[HSE06] an O vacancy with 2 La in place of 2 Hf beside it near the interface of amorphous HfO2 on amorphous SiO2, 2.7 Å into the amorphous HfO2 from interface 1 (remark: one site in one model; the glass itself may hold the carrier; includes a wider rearrangement of the stack; this method missed its lab check): thermodynamic charge-state transition energy (0/-1) measured from the valence band top of amorphous HfO2 = 4.92 eV, thermodynamic charge-state transition energy (-1/-2) measured from the valence band top of amorphous HfO2 = 5.34 eV